Simulation summary

| compound | symmetry | system | theory | remark | result |
|---|---|---|---|---|---|
| H_i in a-Ga-Zn-O (Ga:Zn = 1:5) | - | EF at CBM, ½H2 as reference state, 150-atom structure no. 7 | DD-PBE0 | a learned potential made the glass; not checked against measurements | formation energy at the most stable site (charge +1) -0.55 eV; formation energy at the most stable site (charge -1, counting only the hydride at -1) -0.13 eV |
| the reaction MoHCp(CO)3* + H* → MoH(CO)3* + CpH* on Mo(110) | - | - | RPBE//rev-vdW-DF2 | this method puts whole depositions too far uphill | reaction energy (each species adsorbed separately) 0.72 eV |
| YNiIn2 | No. 63 | after r2SCAN structural relaxation, unit cell with a < c < b | HSE06 + Boltzmann transport with a constant mean free path | not checked against measurements | transverse orbital magnetoresistance Δρ/ρ (averaged over three axes, with field times mean free path at 100 T nm) 1.9 %; transverse orbital magnetoresistance Δρ/ρ (averaged over three axes, with field times mean free path at 1000 T nm) 30 %; longitudinal orbital magnetoresistance Δρ/ρ (averaged over three axes, with field times mean free path at 100 T nm) 0.54 %; longitudinal orbital magnetoresistance Δρ/ρ (averaged over three axes, with field times mean free path at 1000 T nm) 10 % |
| diamond cubic elemental silicon | No. 227 | Te_Si-V_Si, total magnetic moment 1 μB for q = +1 and 2 μB for q = 0 | HSE06 | the spin is unsure | mass-weighted displacement ΔQ between the charge states (+1/0) 3.70 amu^½ Å; largest displacement of an atom between the charge states (+1/0) 0.29 Å |
| SiH3SiH2SiH2 adsorbed on the Co/Si termination of CoSi(100) | - | - | rev-vdW-DF2 | an adsorbate has partly split; some starts fell apart, so it may be short-lived | shortest bond from adsorbate Si to surface Co 2.25 Å; shortest bond from adsorbate Si to surface Si 2.42 Å; shortest bond from adsorbate H to surface Co 1.52 Å; longest Si-H bond length within the adsorbate 1.90 Å; longest Si-Si bond length within the adsorbate 2.72 Å |
| pristine CoSi2(111) terminated by a complete Si–Co–Si triple layer | - | Si atom (bonded to 2 H and 2 N, and to Co of the surface) of intact adsorbed SiH2(NMe2)2, coverage 0.91 × 10¹⁴ cm⁻² | r²SCAN+rVV10 | partly dissociated, with a bond stretched by over 18% | bond length Si-H 1.49 Å; bond length Si-N 2.05 Å; bond length Si-Co (to the surface) 2.36 Å; height above the adsorbate-free surface's top heavy atom 1.8 Å |
| AlN (wurtzite), In content 33.3% of cation sites | - | +2% biaxially strained (0001) film, disorder represented by a single Al32In16N48 SQS, concerted polarization flip through the flat-layered hexagonal structure | LDA | not checked against measurements | switching barrier 379.6 meV per formula unit; energy of the reversed state relative to the start, with the dopants left in place -0.2 meV per formula unit; spontaneous polarization (half the charge switched along c) 118.6 μC/cm² |
| clean (100)-oriented TiN surface | - | reaction H2 → H* + H* (with one H going to the surface's N), A = 1.16 nm² per cell | r²SCAN+rVV10 | this method missed its lab check on barriers | activation barrier (from the adsorbed state) 0.86 eV; transition-state energy (relative to the separated reactants) 0.68 eV |
| bare siloxane-terminated α-quartz SiO2(0001) | - | reaction MeOH → OMe* + H* (dissociative adsorption), in-plane supercell area of 1.44 nm² | r²SCAN+rVV10 | the saddle covers only part of the step; the saddle may be that of another motion; charges from the smooth valence density | Bader charge of the reacting Si atom at the transition state 3.23 e; Bader charge of the reacting H atom at the transition state 0.68 e |
| Ir(PF3)_ads → Ir_ads + PF3_ads step on the Al/Ir-terminated IrAl(110) surface | - | - | r²SCAN+rVV10//rev-vdW-DF2 | this method puts whole depositions too far uphill | reaction energy (each species adsorbed separately) -0.02 eV |
| amorphous InGaZnO4 of low density (5.24 g/cm³) | - | O atom (of a hydroxyl; neighbours Zn at 2.15 Å (which has 5 O), In at 2.21 Å (6 O), In at 2.31 Å (5 O); H at 0.967 Å; 0.97 Å from the defect) at interstitial H (charge -1; as a hydroxyl; nearest metals Zn at 2.6 Å, In at 2.7 Å, In at 2.7 Å, Ga at 3.0 Å and Ga at 3.3 Å) | r2SCAN | such values missed their lab check; a learned potential made the glass; metals trap two of the electrons, and in HSE06 such forms are almost never as stable as charge +1; includes a lasting rearrangement of the glass | quadrupole coupling C_Q of ¹⁷O -6.57 MHz; field-gradient asymmetry η 0.19 |
| single adatom of Ru on Ta(110) with one quarter of its top-layer sites taken by Mo | - | - | PBEsol | the same calculation in r2SCAN+rVV10 missed its lab check on metal adatoms; the added element's arrangement is assumed | adsorption energy from the free atom (negative if bound) -7.637 eV |
| surface reaction CH3F_ads → CH3_ads + F_ads on NiAl(110), Al/Ni termination | - | - | r²SCAN+rVV10//rev-vdW-DF2 | the same calculation in rev-vdW-DF2 missed its lab check | activation barrier from the adsorbed reactant 0.74 eV; energy of the transition state relative to the gas-phase reactant 0.44 eV |
| short-circuited Ru(0001)/Pca2_1-Hf0.5Zr0.5O2(111)/Ru(0001) heterostructure | - | 6 cation planes thick, ordered alloy, hcp Ru strained to fit the film, abrupt single-domain model, polarization counted from cubic fluorite, with 1 O added for each outermost cation at its top interface, polarized toward the top interface, at the interface that the polarization points toward | r²SCAN+rVV10 | not checked against measurements | areal density of contacts from the film's O to the electrode's Ru 26.5 per nm²; shortest length of contacts from the film's O to the electrode's Ru 1.99 Å; mean length of contacts from the film's O to the electrode's Ru 2.06 Å; areal density of contacts from the film's Zr to the electrode's Ru 4.4 per nm²; shortest length of contacts from the film's Zr to the electrode's Ru 3.52 Å; mean length of contacts from the film's Zr to the electrode's Ru 3.57 Å |
| bare W(110) surface | - | MoOCl4 adsorbed on a full inhibitor layer of butylphosphonic acid (bound by BuPO3H2 → PC4H10O3* + ½ H2; 5.4 per nm²), A = 1.48 nm² per cell | transition-state theory on r²SCAN+rVV10 | not checked against measurements; each molecule is taken to wait as the bound ion; the adsorbed precursor is ionized, so this holds only at about one per cell; with estimated vibrations | Arrhenius activation energy of molecular desorption (400 °C) 2.29 eV; log10 of the prefactor of molecular desorption in s⁻¹ (400 °C) 16.6; log10 of the rate constant of molecular desorption in s⁻¹ (250 °C) -5.5; log10 of the rate constant of molecular desorption in s⁻¹ (400 °C) -0.6; log10 of the rate constant of molecular desorption in s⁻¹ (550 °C) 2.5 |
| gas-phase dissociation Zr(OEt)⁻ → Zr⁻ + OEt | - | - | ωB97M-V//ωB97X-D3(BJ) | not checked against measurements; an atom's spin-orbit lowering may be too small; a structure keeps a stray imaginary mode | dissociation energy at 0 K 4.76 eV |
| free-standing (010) slab of monoclinic (P21/c) ZrO2 with 6 cation layers | - | 2 NH3 adsorbed on each surface per 27 Å² cell | PBEsol on r²SCAN+rVV10 geometries | not checked against measurements | surface energy (mean of both faces, relative to the crystal and free NH3 at 0 K) 0.57 J/m2; energy relative to the bulk monoclinic (P21/c) phase and free NH3 at 0 K 160.4 meV per cation; energy change from the bare film (per NH3 taken up, negative if favorable) -0.632 eV |
| NO* dissociation to N* and O* on δ-Ni2Si(100) with Ni termination (indexed with b < a < c) | - | - | harmonic transition-state theory on rev-vdW-DF2 | this method missed its lab check on barriers | log10 of the forward rate constant in s⁻¹ (200 °C) 1.5; log10 of the forward rate constant in s⁻¹ (300 °C) 3.3; log10 of the forward rate constant in s⁻¹ (400 °C) 4.6; log10 of the backward rate constant in s⁻¹ (300 °C, per site at unit coverages) -7.9 |
| SiH2Cl2 adsorbed on the clean, buckled-dimer Ge(100)-p(2×2) surface | - | 0.78 intact molecules per nm² | RPA@PBEsol//r²SCAN+rVV10 | not checked against measurements; at best metastable, as a reacted form is lower in r2SCAN+rVV10 | adsorption energy (negative if bound) -0.34 eV |
| monoclinic HfO2 | P21/c | S on O's site, on the 4e site with 3 Hf + 1 O neighbours at a mean 2.19 Å | r²SCAN with HSE06 band edges | a charge may not be stable; the host's gap may be too narrow; the carriers probably lie mostly on the host's atoms | transition level above valence band (0/-2) 5.51 eV; transition level below conduction band (0/-2) 0.17 eV |
| reaction Al(Me-amd)Cl* → AlCl* + Me-amd* on Al-terminated θ-CuAl2(001) | - | Me-amd: N,N'-dimethylacetamidinate | harmonic transition-state theory on optB88-vdW//rev-vdW-DF2 | the same calculation in rev-vdW-DF2 missed its lab check on barriers; the saddle has no imaginary mode on a rigid slab | log10 of the forward rate constant in s⁻¹ (200 °C) 7.5; log10 of the forward rate constant in s⁻¹ (300 °C) 8.7; log10 of the forward rate constant in s⁻¹ (400 °C) 9.5; log10 of the backward rate constant in s⁻¹ (300 °C, per site at unit coverages) 11.5 |
| gaseous AlH(NH2)2 | - | name: diamidohydridoaluminium | ωB97M-V//ωB97X-D3(BJ) | - | vertical ionization energy 9.46 eV |
| atomic Si adsorbed on Rh(211) | - | - | optB88-vdW//rev-vdW-DF2 | the same calculation in rev-vdW-DF2 missed its lab check | formation energy (against SiH4(g) and H2(g)) -2.29 eV |
| AlMe3 adsorbed on fluorinated bixbyite In2O3(111), with 3.4 bridging F per nm² | - | 0.56 intact molecules per nm² | rev-vdW-DF2//r²SCAN+rVV10 | not checked against measurements; at best metastable, as a reacted form is lower in r2SCAN+rVV10 | adsorption energy (against half a free Al2Me6 molecule) -1.18 eV |